Computed values

r2SCAN+rVV10 run on C10H10F3NO7 (P-1, no. 2) finished: per-atom electron population of the occupied C(2p) states = 2.3, centre of gravity of the occupied C 2p states with respect to the top of the valence band = -5.16 eV, per-atom electron population of the occupied H(1s) states = 0.7, centre of gravity of the occupied H 1s states with respect to the top of the valence band = -5.13 eV, per-atom electron population of the occupied O(2p) states = 4.6, centre of gravity of the occupied O 2p states with respect to the top of the valence band = -3.21 eV
r2SCAN+U run on AlCoO6Y2 (P21/c, no. 14) finished: per-atom electron population of the occupied O(2p) states = 5.0, centre of gravity of the occupied O 2p states with respect to the top of the valence band = -2.62 eV
r2SCAN run on Pd6SnSb (P4/mmm) finished: per-atom electron population of the occupied Sb(5s) states = 1.6, occupied Sb 5s band center relative to the Fermi level = -10.15 eV, per-atom electron population of the occupied Sb(5p) states = 3.0, occupied Sb 5p band center relative to the Fermi level = -5.06 eV
r2SCAN run on AgBa6Rh2 (C2/m, no. 12) finished: per-atom electron population of the occupied Ba(5p) states = 6.0, occupied Ba 5p band center relative to the Fermi level = -14.10 eV, per-atom electron population of the occupied Rh(4d) states = 9.1, occupied Rh 4d band center relative to the Fermi level = -1.85 eV, per-atom electron population of the occupied Ag(4d) states = 9.9, occupied Ag 4d band center relative to the Fermi level = -4.77 eV
r2SCAN run on iron platinum (I41/amd, no. 141) finished: per-atom electron population of the occupied Fe(3d) states = 6.5, occupied Fe 3d band center relative to the Fermi level = -3.49 eV, per-atom electron population of the occupied Pt(5d) states = 9.0, occupied Pt 5d band center relative to the Fermi level = -3.89 eV
r2SCAN+rVV10 run on IrRhTe4 (P2/m, no. 10) finished: per-atom electron population of the occupied Rh(4d) states = 8.4, occupied Rh 4d band center relative to the Fermi level = -2.56 eV, per-atom electron population of the occupied Ir(5d) states = 8.1, occupied Ir 5d band center relative to the Fermi level = -2.78 eV, per-atom electron population of the occupied Te(5s) states = 1.8, occupied Te 5s band center relative to the Fermi level = -11.54 eV
r2SCAN run on AuRu2Ti3 (P4/mmm, no. 123) finished: per-atom electron population of the occupied Ti(3d) states = 2.8, occupied Ti 3d band center relative to the Fermi level = -2.46 eV, per-atom electron population of the occupied Ru(4d) states = 7.4, occupied Ru 4d band center relative to the Fermi level = -3.09 eV, per-atom electron population of the occupied Au(5d) states = 9.6, occupied Au 5d band center relative to the Fermi level = -5.30 eV
r2SCAN+rVV10 run on DyPS3Se (P-1, no. 2) finished: per-atom electron population of the occupied Dy(5d) states = 1.8, per-atom electron population of the occupied P(3p) states = 2.8, per-atom electron population of the occupied Se(4p) states = 4.4, centre of gravity of the occupied Se 4p states with respect to the top of the valence band = -1.95 eV, per-atom electron population of the occupied S(3p) states = 4.5, centre of gravity of the occupied S 3p states with respect to the top of the valence band = -2.44 eV
r2SCAN run on GaIr4Sc3 (Pmmm, no. 47) finished: per-atom electron population of the occupied Ga(4p) states = 2.4, occupied Ga 4p band center relative to the Fermi level = -4.40 eV
r2SCAN run on Y6PtAg5 (Cmmm) finished: per-atom electron population of the occupied Y(4d) states = 2.1, occupied Y 4d band center relative to the Fermi level = -2.07 eV, per-atom electron population of the occupied Pt(5d) states = 9.0, occupied Pt 5d band center relative to the Fermi level = -3.50 eV, per-atom electron population of the occupied Ag(4d) states = 9.7, occupied Ag 4d band center relative to the Fermi level = -5.26 eV
r2SCAN run on Ba8Ni3Si43 (R32, no. 155) finished: per-atom electron population of the occupied Ba(5p) states = 5.9, occupied Ba 5p band center relative to the Fermi level = -14.44 eV, per-atom electron population of the occupied Ni(3d) states = 9.0, occupied Ni 3d band center relative to the Fermi level = -2.27 eV, per-atom electron population of the occupied Si(3p) states = 3.0, occupied Si 3p band center relative to the Fermi level = -4.31 eV
r2SCAN+rVV10 run on Li3PaPu2Te6 (C2/m, no. 12) finished: per-atom electron population of the occupied Te(5s) states = 1.6, occupied Te 5s band center relative to the Fermi level = -11.48 eV, per-atom electron population of the occupied Te(5p) states = 4.6, occupied Te 5p band center relative to the Fermi level = -3.10 eV